{"formula": "clean Co(0001)", "case": "surface Co atom (bonded to 9 Co, and to Si and I of the adsorbate; 0.1 Å above the adsorbate-free surface's top heavy atom; one of 2 alike) beside reacted SiI4 (split into Si (on Co) and 4 × I (on Co)), at a coverage of 1.19/nm²", "xc": "RPBE ΔSCF on r²SCAN+rVV10 geometries", "remark": "its lab check passed, but had no case like this; its calibration, in a metal, may not carry over; other products may be lower; about the mean of a spin-split line", "BE(Co 2p3/2) relative to the Fermi edge with single-line experimental calibration [eV]": 778.13}